| Crystal | Space group | Method | Result |
|---|---|---|---|
| WTe3O9 | P-3 | r2SCAN+rVV10 | ρ 6.30 g/cm^3; E_coh per atom 4.60 eV/atom |
| Cd5Zn19O24 (cadmium zinc oxide) | Pmm2, orthorhombic | HSE | ρ 5.94 g/cm^3; decomposition energy (negative if stable) 31 meV per atom |
| NaCl-type zirconium monoarsenide | - | r2SCAN+rVV10 | ρ 6.84 g/cm^3; decomposition energy (negative if stable) 63 meV per atom; E_coh per atom 5.81 eV/atom; density of states at the Fermi energy 0.50 per eV per atom |
| NaSnN (sodium tin nitride) | P63mc, hexagonal | r2SCAN+rVV10 | ρ 4.96 g/cm^3; decomposition energy (negative if stable) 18 meV per atom; E_coh per atom 3.34 eV/atom |
| TiVON | P4/mmm, tetragonal | r²SCAN | ρ 5.62 g/cm^3; decomposition energy (negative if stable) 141 meV per atom; E_coh per atom 6.27 eV/atom; density of states at the Fermi energy 0.35 per eV per atom |
| InAlO3 (indium aluminum oxide) | R3c, rhombohedral | r²SCAN | ρ 6.20 g/cm^3; decomposition energy (negative if stable) 61 meV per atom; E_coh per atom 5.41 eV/atom |
| Li5Ta3O10 (lithium tantalum oxide) | P-1, triclinic | r²SCAN | ρ 6.37 g/cm^3; decomposition energy (negative if stable) 40 meV per atom; E_coh per atom 6.14 eV/atom |
| Mg3TiNi8Ge4 (magnesium titanium nickel germanide) | Pm-3m, cubic | r²SCAN | ρ 7.34 g/cm^3; decomposition energy (negative if stable) 115 meV per atom; E_coh per atom 4.22 eV/atom; density of states at the Fermi energy 0.56 per eV per atom |
| CoNiSi4 (cobalt nickel silicide) | R-3m, rhombohedral | r²SCAN | ρ 5.04 g/cm^3; decomposition energy (negative if stable) -26 meV per atom; E_coh per atom 5.09 eV/atom; density of states at the Fermi energy 0.17 per eV per atom |
| Ta-Ni-Os compound TaNiOs | Pnma, orthorhombic | r²SCAN | ρ 16.85 g/cm^3; decomposition energy (negative if stable) 108 meV per atom; E_coh per atom 7.18 eV/atom; density of states at the Fermi energy 0.70 per eV per atom |
| BeSiS3 | P42/mnm, tetragonal | r2SCAN+rVV10 | ρ 2.38 g/cm^3; decomposition energy (negative if stable) 23 meV per atom; E_coh per atom 4.50 eV/atom |
| LiAgCuAlSe4 | I-4, tetragonal | r2SCAN+rVV10 | ρ 4.79 g/cm^3; decomposition energy (negative if stable) 126 meV per atom; E_coh per atom 3.51 eV/atom; density of states at the Fermi energy 0.74 per eV per atom |
| Mo(SO4)S | P4/nmm, tetragonal | r2SCAN+U | ρ 3.67 g/cm^3; decomposition energy (negative if stable) 115 meV per atom |
| ordered Sn0.5Ge0.5Se2 | I-4, tetragonal | r2SCAN+rVV10 | ρ 4.87 g/cm^3; decomposition energy (negative if stable) 32 meV per atom; E_coh per atom 3.40 eV/atom |
| AlSBr | P213, cubic | r²SCAN | ρ 2.75 g/cm^3; decomposition energy (negative if stable) 37 meV per atom; E_coh per atom 3.87 eV/atom |
| ZnV4S8 (zinc vanadium sulfide) | F-43m, cubic | r²SCAN | ρ 3.75 g/cm^3; decomposition energy (negative if stable) -22 meV per atom; E_coh per atom 4.51 eV/atom |